Computed values

Task: estimate the r2SCAN result for Sn4Ga2Mn6Y in P6/mmm, #191.
Answer: electrons per atom (filled shells, Ga 4p) 2.7, band centre from the Fermi level (filled shells, Ga 4p) -2.82 eV, electrons per atom (filled shells, Sn 5s) 1.5, band centre from the Fermi level (filled shells, Sn 5s) -7.41 eV, electrons per atom (filled shells, Sn 5p) 2.9 and band centre from the Fermi level (filled shells, Sn 5p) -3.23 eV

Task: estimate the r2SCAN result for niobium digermanide in Fddd, #70.
Answer: volume 16 Å³/atom